Calculated properties

compound  system  method  remark  result
isolated slab with 6 metal-atom layers built from bulk ferroelectric Pca21 Hf$_{0.5}$Zr$_{0.5}$O$_2$ in the (001) orientation  1×2 slab, polar along c, layer-by-layer Hf/Zr ordering, each 53 Å² cell carrying 3 added OH⁻ on its positive face and as many H⁺ on its negative face  HSE06 on r²SCAN+rVV10 geometries  not checked against measurements; includes the effect of the field from its faces' net charge; rough, as the bare film leaves this phase  reaction energy relative to the bare film per pair of charges added to the surfaces, with uptake of H$_2$O (negative if favorable) -1.435 eV
a free-standing (001) film of 6 cation layers cut from polar orthorhombic (Pca21) HfO2  polar axis c, 1×2 cell, with 3 × (F⁻ added on the positive face and O replaced by F on the negative face) per 52 Å² cell  HSE06 on r²SCAN+rVV10 geometries  not checked against measurements; includes the effect of the field from its faces' net charge; it may have no barrier to the lower form; rough, as the bare film leaves this phase; only metastable  energy change relative to the clean slab per surface charge pair added, with HF uptake and H$_2$O release (negative if favourable) -1.944 eV
a free-standing (011) film of 12 cation layers cut from polar orthorhombic (Pca21) ZrO2  polar axis c, with 3 H2O taken up on each face and 1 × (H⁺ taken off on the positive face and H⁺ added on the negative face) per 38 Å² cell  LDA on r²SCAN+rVV10 geometries  not checked against measurements; rough, as the bare film leaves this phase  total adsorption energy E$_{ads}$ of H$_2$O per cell, referenced to the clean film (negative = exothermic) -9.373 eV